DFT results

PBEsol run on Si(001)-2×1 with all other surface sites capped by H, band of the wag of GeH2 bonded to two Si (mixed with the twist of GeH2 bonded to two Si; one mode per cell) at the reacting site before the step Cl* + H* → HCl(g) (with one atom from each of two neighbouring top atoms that aren't dimerised (GeH-Cl and GeH-H); each site atom also has an outer H), cell area 2.4 nm² (remark: not checked against measurements) finished: IR intensity per cell from the dynamic dipole normal to the surface = 0.0 km/mol
PBEsol run on α-cristobalite SiO2(101) with 4.9 single silanols per nm², band of the symmetric Mo-Cl stretch of Cl bonded to Mo (one mode per cell) at the reacting site before the step O-MoCl4* + H2O + H2O → O-MoCl3(OH)* + HCl + H2O (earlier: MoCl5 binds at O-H and loses Cl as HCl), 1.6 nm² cell (remark: not checked against measurements) finished: IR intensity per cell from the dynamic dipole normal to the surface = 25 km/mol